First-principles data

When H_i point defect near the interface of a-Al2O3 on a-InGa3Zn2O8 (d = 0.6 Å from interface 1 into a-InGa3Zn2O8, bonding: 1 O (q = +1), 1 Ga + 1 Zn (q = -1)) is calculated with HSE06 hybrid DFT (remark: one site in one model; a metastable level; the glass itself may hold the carrier; the H stays a proton, with its electrons on the stack's own atoms; not converged with the cell's size; its depth differs with its charge; this method missed its lab check; includes rebonding), the ΔQ (0/-1) is 23.7 amu^½ Å.
We ran B2GP-PLYP-D3(BJ)//ωB97X-D3(BJ) on the gas-phase dissociative ionization e⁻ + HfI2 → HfI + I⁺ + 2 e⁻ (remark: not checked against measurements; includes a large, rough spin-orbit shift; spin-contaminated) and found that its Eth (thermochemical, 0 K) is 14.20 eV.
When an ordered monolayer of the carboxylic acid C5H10O2 (R-COOH → RCOO* + H*, R = butyl, H* on a surface anion) on clean anatase TiO2(101) surface (areal density 2.58 nm⁻², 1-molecule supercell) is calculated with rev-vdW-DF2, the no. of gauche bonds in tails is 0 per cell, the number of adsorbate–surface bonds averaged over the molecules is 2 per molecule and the average O–Ti bond length (molecule–surface) is 2.08 Å.
When the gas-phase reaction Si(NEtMe)(OMe)3 → Si(OMe)3 + NEtMe is calculated with ωB97M-V//PBE0-D3(BJ) (remark: not checked against measurements), the enthalpy of bond dissociation at 298 K is 434.0 kJ mol⁻¹, the free energy change ΔG for the reaction at 298 K, 1 bar is 373 kJ mol⁻¹, the free energy change ΔG for the reaction at 500 K, 1 bar is 331 kJ mol⁻¹ and the free energy change ΔG for the reaction at 700 K, 1 bar is 290 kJ mol⁻¹.